Calculated properties

crystal, symmetry, system, method, result
MgRh4Se8, "F-43m, cubic", "(001) face, 10.4 Å thick film", r²SCAN, density of states within about 0.2 eV of the Fermi level 0.591 states/eV per atom
BaCoSi2, "Pmmn, orthorhombic", -, GGA-PBEsol, density of states within about 0.2 eV of the Fermi level 0.533 states/eV per atom; shear modulus (Hill average) 32.36 GPa; Young's modulus (Hill average) 85.19 GPa; Poisson's ratio (Hill average) 0.316; longitudinal speed of sound in a polycrystal 4.752 km/s; transverse speed of sound in a polycrystal 2.463 km/s